First-principles data

DFT (r2SCAN) gives Mo2Ru2CoIrSi6 (Fmm2) (+2.4% shear strain between [010] and [001]) a frequency of the lowest Γ-point optical mode (negative values denote imaginary frequencies) of 120.8 cm-1.